- amorphous oxide with a metal composition of In:Ga:Zn = 1:1:4, Zn atom (bonded to 4 O; 2.86 Å from the defect) at an O vacancy holding one H (charge -1; as H on metal; the missing O was bonded to 4 Zn; nearest metals Zn at 1.5 Å, Zn at 1.7 Å, In at 2.1 Å, Zn at 2.7 Å and Zn at 3.3 Å): HSE06 on r²SCAN geometries (remark: such values missed their lab check; a learned potential made the glass; it may ionize in a larger cell; metals trap two of the electrons, and in HSE06 such forms are almost never as stable as charge +1; the sign means little, as η is near 1) C_Q (e²qQ/h) of ⁶⁷Zn 24.4 MHz
- Pd + Sn system (two neutral atoms in free space), lowest state found, head-on (180° c.m. scattering), c.m. energies: scalar-relativistic r²SCAN (remark: not checked against measurements) internuclear separation at closest approach for E = 1000 eV 0.712 Å, internuclear separation at closest approach for E = 3000 eV 0.515 Å
- bare TiN(100), surface Ti atom (bonded to 5 N, and to N of the adsorbate; level with the adsorbate-free surface's top heavy atom; one of 3 alike) beside adsorbed atomic N, coverage 0.86 per nm²: r²SCAN ΔSCF on r²SCAN+rVV10 geometries (remark: its lab check passed, but had no case like this; its calibration, in a metal, may not carry over; a bond of the surface opens) Fermi-referenced Ti 2p3/2 XPS binding energy calibrated to a single measured peak 454.92 eV
- wurtzite AlN with 8.33% Sr and 8.33% Zr on the cation sublattice, σ = 0, monodomain, single SQS configuration, Al40Sr4Zr4N48: r²SCAN+rVV10 (remark: not checked against measurements) e33 piezoelectric coefficient 1.48 C m⁻², e31 piezoelectric coefficient -0.58 C m⁻², e15 piezoelectric coefficient -0.40 C m⁻², piezoelectric modulus e31,f of a laterally clamped film -1.15 C m⁻²
- a free-standing (101) film of 8 cation layers cut from polar orthorhombic (Pca21) HfO2, polar axis c, at -1.5% biaxial strain, bare, faces named by its polarization as cut: r²SCAN on r²SCAN+rVV10 geometries (remark: not checked against measurements) parent-crystal energy at the film's strain, referenced to the bulk monoclinic P21/c phase at zero strain 88.0 meV per cation
- carbon ad-atom on a single freestanding sheet of 2H-phase MoSe2: r²SCAN+rVV10 (remark: the same atoms are lower as another defect; not checked against measurements) formation energy when neutral (from graphite) 5.41 eV
- a-SiO2 (4.1 OH/nm²), reaction O-[C3H9Si]* + HfCp2Cl2 → O-Hf(C5H5)2Cl* + [C3H9Si]Cl (HfCp2Cl2 = dichlorobis(cyclopentadienyl)hafnium) at a full inhibitor layer of (dimethylamino)trimethylsilane (bound by SiMe3(NMe2) + H* → SiC3H9* + C2H7N; 2.8 per nm²), 1.45 nm² periodic slab, gas held at 10 Pa: transition-state theory on HSE06-D3(BJ)//r²SCAN+rVV10 (remark: not checked against measurements; a higher saddle may lie on the way; one patch of a glass that a learned potential made; the slab has a lower form; with estimated vibrations) Arrhenius Ea of the reaction from the adsorbed state at 250 °C 2.83 eV, log10[k(250 °C)/s⁻¹] for the adsorbed precursor state reacting -16.7, log10(k_−1/s⁻¹) for the reverse step at 250 °C -5.9, log10 of the reaction probability at 250 °C -28.4
- InGaZnO4 (amorphous, low density, 5.53 g/cm³), O atom (bonded to 3 In and 1 Zn; 3.76 Å from the defect) at an O vacancy holding one H (charge -1; as H on metal; the missing O was bonded to 3 In and 1 Zn; nearest metals In at 1.7 Å, Zn at 2.0 Å, In at 2.5 Å, In at 2.7 Å and In at 2.8 Å): r2SCAN meta-GGA (remark: not checked against measurements; a learned potential made the glass; it may ionize in a larger cell; metals trap two of the electrons, and in HSE06 such forms are almost never as stable as charge +1; without the cell's charged background, about 0.2 eV higher per unit of positive charge; with the core hole its sign may differ) initial-state oxygen 1s core-electron binding energy minus its mean value in the film without defects -0.01 eV, initial-state ΔBE(O 1s) vs. the same atom without the defect -0.25 eV
- W + Re system (two neutral atoms in free space), most stable electronic state found, plus sign indicates excess positive charge on the Re side: scalar-relativistic r²SCAN μ(R = 1.6 Å) -0.35 D, μ(R = 1.8 Å) -0.46 D, μ(R = 2 Å) -1.36 D
- ionizing electron–SnF3(NH2) collision in the gas phase that yields the SnF3 cation, a neutral NH2 fragment and 2 free electrons: PBE0-D3(BJ)//ωB97X-D3(BJ) (remark: not checked against measurements) thermodynamic threshold energy at 0 K 13.15 eV
- Ge + La system (two neutral atoms in free space), lowest state found, head-on (180° c.m. scattering), c.m. energies: scalar-relativistic LDA (remark: not checked against measurements) internuclear separation at closest approach for E = 1000 eV 0.665 Å, internuclear separation at closest approach for E = 3000 eV 0.4709 Å
- gas-phase dissociation Si(allyl)F3⁻ → SiF3 + allyl⁻: ωB97M-V//ωB97X-D3(BJ) (remark: not checked against measurements; the ion is at best metastable) 0 K dissociation energy 2.46 eV
- CCHCH2CCCH2CHC_ads on iridium (211): r²SCAN+rVV10//rev-vdW-DF2 (remark: the same calculation in rev-vdW-DF2 missed its lab check) reaction energy of formation from gaseous CH4 and gaseous H2 7.70 eV
- aqueous cleavage of the Si-Si bond of Si(SiH3)(NH2)(OH)-SiH3 (a cluster model of silicon with nitrogen) by OH⁻, associative pathway, 3 additional explicit waters, etchant concentration 1 mol/L: LC-ωPBE-D3(BJ)/SMD//B3LYP-D4 (remark: this method missed its lab check) G_rel of the reactant complex (RC) at 25 °C, with the infinitely separated reactants set to zero -3.0 kJ mol⁻¹, free energy of the Si–O bond-forming transition state TS1 relative to the isolated reactants at 25 °C 47.6 kJ mol⁻¹, Gibbs energy change from the separated reactants to the first intermediate (adduct) at 25 °C 23.6 kJ mol⁻¹, free energy of the Si–Si cleavage transition state TS2 at 25 °C relative to the reactants at infinite separation 33.4 kJ mol⁻¹, Gibbs free energy of the second intermediate (bond cleaved, new group on the central atom) relative to the separated reactants at 25 °C 7.0 kJ mol⁻¹, Gibbs free energy of TS3 (H transfer) relative to the separated reactants at 25 °C 11.0 kJ mol⁻¹
- gas-phase dissociative electron attachment e⁻ + nPrNH2 → CH3CH2CHNH2⁻ + H, parent molecule: propylamine: CCSD(T)//ωB97X-D3(BJ) (remark: not checked against measurements) thermodynamic threshold energy at 0 K 4.16 eV
- amorphous oxide with a metal composition of In:Ga:Zn = 5:1:6, In atom (neighbours O at 2.11, 2.16, 2.18, 2.23, 2.31 and 2.36 Å; nearest metal Zn at 2.95 Å; 4.38 Å from the defect) at an O vacancy (charge +1; the missing O was bonded to 1 In, 1 Ga and 1 Zn; nearest metals Ga at 1.8 Å, Zn at 2.1 Å, In at 2.4 Å, Zn at 3.3 Å and Zn at 3.8 Å): LAK on r²SCAN geometries (remark: not checked against measurements; a learned potential made the glass; it may ionize in a larger cell; the isotropic part lacks core polarization; this form is never the stable one in HSE06) isotropic part of the ¹¹⁵In hyperfine tensor 50.7 MHz, weakest principal hyperfine coupling to the indium-115 nucleus 49.7 MHz, ¹¹⁵In hyperfine coupling tensor principal component (intermediate in magnitude) 49.9 MHz, ¹¹⁵In hyperfine coupling tensor principal component (largest in magnitude) 52.5 MHz
- gas-phase ion-pair formation e⁻ + Nb(NtBu)Br → Nb(NtBu)⁺ + Br⁻ + e⁻: PBE0-D3(BJ)//ωB97X-D3(BJ) (remark: not checked against measurements) thermodynamic threshold energy at 0 K 7.25 eV
- CH2C(O)O* + O* -> CHC(O)O* + OH* on Ru (10-11): RPBE//rev-vdW-DF2 activation barrier with respect to the separately adsorbed reactants 1.45 eV
- gaseous MoCl⁻, septet, anion of: molybdenum monochloride: ωB97M-V//ωB97X-D3(BJ) (remark: the quintet is spin-contaminated, so the true gap may differ much; a ground state's spin is unsure) relative electronic energy of the quintet state (septet = 0) 0.10 eV
- a free-standing (110) film of 6 cation layers cut from tetragonal (P42/nmc) Hf0.5Zr0.5O2, indexed on a 3.6 × 3.6 × 5.2 Å cell, Hf and Zr in alternate planes, in-plane lattice relaxed, with areas as cut, bare: r²SCAN+rVV10 (remark: not checked against measurements) layer-averaged cation Bader charge (cation layer 1 from the surface, mean of top and bottom) 2.60 e, layer-averaged cation Bader charge (cation layer 2 from the surface, mean of top and bottom) 2.67 e, layer-averaged cation Bader charge (cation layer 3 from the surface, mean of top and bottom) 2.68 e
- GaN, interstitial hydrogen atom neighboring a native nitrogen interstitial, charge +1, C1 symmetry, local vibrational mode: the highest of 7, mainly a stretch of N-H: r2SCAN meta-GGA anharmonic fundamental wavenumber without mode coupling 2984 cm^-1, anharmonic first-overtone frequency 5770 cm^-1, anharmonic fundamental ν01 after H → D isotopic substitution 2216 cm^-1, anharmonic H/D frequency ratio 1.347, relative anharmonic correction to the harmonic frequency -6.0 %
- the gas-phase reaction Si(CH3)3(NHSi(CH3)3) + cyclo[OSiH2OSiH2OSiH2OSiH2] → Si(CH3)3(NHSiH2OSiH2OSiH2OSiH2OSi(CH3)3), second reactant: a molecular model of a siloxane ring of four Si; surface modeled: silica: ωB97M-V//ωB97X-D3(BJ) κ_Eck at 100 °C for the highest-lying TS 1, κ_Eck at 200 °C for the highest-lying TS 1, κ_Eck at 300 °C for the highest-lying TS 1, κ_Eck at 400 °C for the highest-lying TS 1
- the reaction HCl* → Cl* + H* on Si-terminated C54-TiSi2(111) precovered with 7.3 Cl per nm², 1.36 nm² cell: rev-vdW-DF2 (remark: not checked against measurements; the surface itself rearranges; the layer rearranges into a lower form than its reference; an adsorbed state may be short-lived; the layer has a lower arrangement that the search missed; may include a further rebuilding of the surface) reaction energy at infinite separation of the adsorbed species -1.06 eV
- Cu in Fm-3m, free-standing 0.72 nm thick (100) film, 4 atomic layers, with 7.8 N atoms/nm² adsorbed in an ordered layer on the top face, 300 K, current along [001]: PBEsol on rescaled r²SCAN geometries (remark: not checked against measurements) conductance per unit width in the ballistic limit 5.36 G₀/nm, specific ballistic conductance Gb/A 0.583 ×10¹⁵ S/m², ballistic G/A as a fraction of the bulk value 0.522, conductivity relative to bulk at the same constant relaxation time 0.336, ballistic conductance ratio G/G_clean (same crystallographic direction) 0.516
- CH2CHCH2O on Rh(111) with 5.7 preadsorbed CO per nm², supercell area of 1.57 nm²: RPBE//rev-vdW-DF2 (remark: the same calculation in rev-vdW-DF2 missed its lab check on clean surfaces) formation energy relative to CH4(g), H2O(g) and H2(g) 4.22 eV
- aqueous reaction of HF2⁻ and NH4⁺ with Si(NH2)3-NHSiH3 (a model cluster for Si3N4) that breaks the Si–N bond, associative route in 1 M pre-associated etchant with 3 extra explicit solvent waters: PBE0-D3(BJ)/SMD//B3LYP-D4 (remark: this method missed its lab check; in ωB97M-V/SMD it lies below a neighboring minimum, so is no barrier from that side) Gibbs free energy of the second transition state (H transfer) relative to the separated reactants at 25 °C -15.2 kJ mol⁻¹, ΔG_TS4 relative to the sum of the isolated reactants (Si-N scission, T = 25 °C) 2.4 kJ mol⁻¹
- 3C-SiC in F-43m, Sr on C's site: r²SCAN with HSE06 band edges (remark: a further charge may be stable) q_max (stable charge states) 4 e, lowest thermodynamically stable charge state 0.00 e
- [Mn(HO2)2(H2O)4] in aqueous solution, octahedral, sextet, ligand bound by 2 O, protonated at O ×2; ligand, in any protonation state: peroxide: ωB97M-V/SMD//B3LYP-D4 with no outer waters intrinsic atomic orbital (IAO) charge of the Mn atom 1.42 e, average charge of one HO2 ligand from intrinsic atomic orbital analysis -0.78 e, mean IAO partial charge on the H₂O ligands 0.03 e, charge of the most positive hydrogen atom in the intrinsic atomic orbital basis 0.428 e, integrated spin density on Mn 4.77
- the reaction AlH(CH3)2Cl* + Ti(CH3)Cl2* → Al(CH3)2Cl* + TiH(CH3)Cl2* on Al-terminated γ-TiAl(110): harmonic transition-state theory on optB88-vdW//rev-vdW-DF2 (remark: the same calculation in rev-vdW-DF2 missed its lab check on barriers; a bond is so stretched that an adsorbate may be little more than its pieces; the saddle is only one stage's, and another may be higher; the barrier may be far too high, as the path may not begin at the reactant's lowest pose; the path may not begin at the reactant's pose; DFT didn't follow the whole path) log10(kf/s⁻¹) at 200 °C, per site at unit coverages 9.0, log10(kf/s⁻¹) at 300 °C, per site at unit coverages 9.5, log10(kf/s⁻¹) at 400 °C, per site at unit coverages 9.9
- amorphous oxide with a metal composition of In:Ga:Zn = 2:2:1, Zn atom (bonded to 4 O at 1.89 to 1.98 Å), quenched structure 1, no defects: r²SCAN with semicore states (remark: such values missed their lab check; a learned potential made the glass) C_Q (e²qQ/h) of ⁶⁷Zn 10.4 MHz
- amorphous In-Ga oxide (In:Ga = 3:1), In atom (bonded to 5 O; 3.19 Å from the defect) at an O vacancy (charge +2; the missing O was bonded to 2 In and 1 Ga; nearest metals In at 2.4 Å, In at 2.5 Å, Ga at 3.0 Å, In at 3.2 Å and Ga at 3.4 Å): HSE06 on r²SCAN geometries (remark: such values missed their lab check, which had only other elements; a learned potential made the glass) ¹¹⁵In quadrupole coupling C_Q (eQV_zz/h) 245 MHz
- a-Al2O3 (7.2 OH/nm²), reaction O-H* + MoO2Cl2 → O-MoO2Cl* + HCl at a full inhibitor layer of dichlorodimethylsilane (bound by SiMe2Cl2 + H* → SiC2H6Cl* + HCl; 3.6 per nm²), surface cell area 1.11 nm²: rev-vdW-DF2//r²SCAN+rVV10 (remark: not checked against measurements; one patch of a glass that a learned potential made; the slab has a lower form) apparent activation energy relative to the separated reactants 2.24 eV, activation barrier relative to the adsorbed state 2.61 eV, reaction energy before product desorption, relative to the separated reactants 1.99 eV, ΔE, separated reactants → separated products 1.20 eV